| Compound | Case | Functional | Shortest distance from the central antimony atom to a ligand chlorine atom [Å] | Longest Sb(center)–Cl(ligand) distance [Å] | Sb–N distance [Å] | θ_Cl-Sb-Cl [deg] | Smallest Cl–Sb–N valence angle [deg] | Maximum Cl-Sb-N angle [deg] |
|---|---|---|---|---|---|---|---|---|
| gaseous SbCl2(NEt2)⁻ | doublet, anion of: dichloro(diethylamido)antimony | ωB97X-D3(BJ) | 2.605 | 2.639 | 2.028 | 171 | 88 | 91 |